Task: estimate the PBEsol on HSE06 geometries result for a Co interstitial (Co_i) in gallium mononitride (GaN) (charge +2, spin 3/2, about C3v symmetry, nucleus: Ga with 4 N at 1.84 to 2.09 Å and 1 Co at 2.33 Å, 2.33 Å from the atom with the most spin, mean of 3 alike).
Answer: ⁶⁹Ga nuclear quadrupole coupling eQV_zz/h -51.0 MHz and Voronoi spin population of the atom -0.002 electrons

Q: What does HSE give for a Fe atom occupying a Ga lattice site (Fe_Ga) in β-gallium sesquioxide (C2/m) (charge 0, spin 5/2, on the Ga site with 6 O at a mean 2.00 Å, about Cs symmetry, nucleus: Ga with 4 O at 1.83 to 1.86 Å, 3.3 Å from the atom with the most spin, mean of 2 alike)?
A: The ⁶⁹Ga nuclear quadrupole coupling eQV_zz/h is 14.3 MHz, the EFG asymmetry parameter η is 0.61, the Voronoi spin population of the atom is 0.005 electrons, the net s-electron spin within the atom's projector augmented-wave sphere is 0.001 electrons, the atomic p spin population ρ_p (PAW sphere) is 0.003 electrons and the N_d↑ − N_d↓ in the atom's PAW sphere is 0.002 electrons.

Q: What does r²SCAN on HSE06 geometries give for Rh on Ga's site in InGaZnO4 (P2/m) (Ga and Zn ordered in rows, charge +1, spin 1/2, about Cs symmetry, nucleus: Ga with 5 O at 1.85 to 2.19 Å, 3.4 Å from the atom with the most spin, mean of 2 alike)?
A: The ⁶⁹Ga nuclear quadrupole coupling eQV_zz/h is -12.5 MHz and the Voronoi spin population of the atom is 0.011 electrons.